First-principles data

Within DFT-PBEsol, gold on the palladium site in La2Pd2O5 (P42/m) (1 in 8) is found to have a ΔE_sub of 1.6 eV.
Within AM05, nickel on the aluminum site (3-fold site) in RhAl3 (P63/mmc) (1 in 24) (remark: doubtful: it includes the strain energy of another functional's geometry) is found to have a ΔE_sub of 0.1 eV.
Aluminum on the gallium site (site 3 of 7) in InGa7Te3Se5 (P3m1) (1 in 21) was studied in r²SCAN+D3(BJ), where its ΔE_sub equals -0.1 eV.
Antimony on the sulfur site in MgHgZn2S4 (I-42m) (1 in 16) was studied in r²SCAN+D3(BJ) (remark: doubtful), where its ΔE_sub equals 3.1 eV.
Within r²SCAN+rVV10, Mn substituting for Co in CoPt3 (Pm-3m) (1 in 8) is found to have a ΔE_sub of -1.5 eV.
Within DFT-r2SCAN, antimony on the arsenic site in Zr5Pb3As (P63/mcm) (1 in 4) is found to have a ΔE_sub of 1.6 eV.
Tellurium on the chlorine site in Sb4O5Cl2 (P21/c) (1 in 8) was studied in DFT-PBEsol, where its ΔE_sub equals 2.7 eV.
Au substituting for Ru in Ru2Al3 (I4/mmm) (1 in 18) was studied in SevenNet-0 (machine-learned potential), where its ΔE_sub equals 0.3 eV.
Gallium on the tin site (11-fold site) in LaRhSn5 (P4/mmm) (1 in 20) was studied in r²SCAN+rVV10 (remark: doubtful: the cells may differ in a second way, such as a distortion that only some of them made, so their differences needn't come from the stated change), where its ΔE_sub equals -0.3 eV.
Within DFT-r2SCAN, sulfur on the bromine site (next to 2 Mg and 1 Ni) in Mg2NiBr6 (C2/m) (1 in 18) (remark: doubtful: it includes the strain energy of another functional's geometry) is found to have a ΔE_sub of 2.1 eV.
Within MACE-MPA-0 (machine-learned potential), Cu substituting for Ni in FeNiAs (P-62m) (1 in 9) (remark: not the ground state) is found to have a ΔE_sub of 0.8 eV.
Within SevenNet-l3i5 (machine-learned potential), aluminum on the indium site in InGaO3 II (1 in 8) is found to have a ΔE_sub of -2.8 eV.
Within rMS-RPBEl, germanium on the carbon site (site 3 of 5) in WTi2Si2C5 (R3m) (1 in 20) (remark: doubtful: it includes the strain energy of another functional's geometry) is found to have a ΔE_sub of 3.2 eV.
Manganese on the iridium site (site 1 of 2) in TaIr (Pmma) (1 in 12) was studied in DFT-PBEsol, where its ΔE_sub equals 1.6 eV.
Tungsten on the tantalum site in TaS2 (R-3m) (1 in 8) was studied in GAM (remark: doubtful: it includes the strain energy of another functional's geometry), where its ΔE_sub equals 1.7 eV.
Within DFT (LDA), gallium on the platinum site (site 2 of 2) in HfSnPt2Se8 (P2/m) (1 in 4) (remark: doubtful: it includes the strain energy of another functional's geometry) is found to have a ΔE_sub of -0.5 eV.
Within r²SCAN+D3(BJ)-ATM, chlorine on the oxygen site (1-fold site) in SrCaS2O8 (P-3m1) (1 in 24) is found to have a ΔE_sub of 3.0 eV.
Gold on the iridium site in V6IrNi (Pm-3) (1 in 4) was studied in DFT-r2SCAN, where its ΔE_sub equals 2.0 eV.
Within DFT-HSE06, selenium on the arsenic site in In2Ga5As2Sb5 (Imm2) (1 in 4) (remark: doubtful) is found to have a ΔE_sub of 0.3 eV.
Tin on the aluminum site (site 2 of 2) in Ga2Al3N5 (Imm2) (1 in 15) was studied in DFT-HSE06 (remark: doubtful: it includes the strain energy of another functional's geometry), where its ΔE_sub equals 5.8 eV.
Within DFT-PBEsol, cadmium on the silver site in PtAg2Cu3 (Pmmm) (1 in 12) is found to have a ΔE_sub of -0.5 eV.
Cadmium on the copper site in AgCu2Cl4 (P-42m) (1 in 8) was studied in DFT-PBEsol, where its ΔE_sub equals -1.4 eV.
Tin on the gold site in NbAu2 (P6/mmm) (1 in 18) was studied in DFT-r2SCAN (remark: doubtful), where its ΔE_sub equals 1.1 eV.
Within DFT-r2SCAN, tin on the gallium site (13-fold site) in YRuCo2Ga4 (R-3m) (1 in 16) is found to have a ΔE_sub of 0.9 eV.